Computed values

At the PW91 level, osbornite (titanium(III) nitride) shows a near-Fermi-level density of states (DOS, window half-width ≈ 0.2 eV) of 0.408 states/eV per atom and a mean carrier speed at the Fermi energy of 7.226 10⁵ m/s.
At the DFT (PBEsol) level, Ag3Cu2CoSn2 (R3m) shows a near-Fermi-level density of states (DOS, window half-width ≈ 0.2 eV) of 0.580 states/eV per atom, a spin polarisation near the Fermi level of -50.21 % and a largest local spin magnetic moment μ_spin of 1.311 μ_B.